Simulation summary

## Ge-doped polar orthorhombic ZrO₂ (Pca2₁) with Ge on 6.25% of cation sites, biaxially strained (0%) (111) film, single Zr₃₀Ge₂O₆₄ SQS, coherent polarization reversal through the tetragonal structure
LDA results
remark: not checked against measurements
polarization switching barrier: 20.6 meV per formula unit
energy of the switched state referenced to the as-built state, dopants staying on the same sites: 9.6 meV per formula unit
ferroelectric polarization Ps along c, half of the total reversal 2P_s: 48.1 μC cm⁻²

## polar orthorhombic (Pca21) Hf₀.₅Zr₀.₅O₂, Hf₁₆Zr₁₆O₆₄ SQS (one configuration), (111) film strained biaxially by -2%, collective polarization reversal, anions crossing the cation planes, Pbcm-mediated
r2SCAN+rVV10 results
remark: not checked against measurements
polarization switching barrier: 132.1 meV per formula unit
ferroelectric polarization Ps along c, half of the total reversal 2P_s: 65.3 μC cm⁻²
spontaneous polarization along the film normal: 39.0 μC cm⁻²

## polar orthorhombic (space group No. 29) ZrO₂ with Ce on 6.25% of cation sites, the dopants arranged to fill adjacent cation planes normal to c in turn, unstressed, Zr₃₀Ce₂O₆₄ simulation cell, polarization switching of 32 f.u. along the lowest unconstrained path identified
LDA results
remark: not checked against measurements; its saddle is one of uniform reversal
polarization switching barrier: 20.9 meV per formula unit

## w-GaN with 12.5% Hf and 4.17% compensating vacancies on the cation sublattice, 0 GPa, one Ga₄₀Hf₆N₄₈ quasirandom supercell, lowest of the unconstrained ferroelectric switching paths found, 48 formula units
LDA results
remark: not checked against measurements
polarization switching barrier: 87.8 meV per formula unit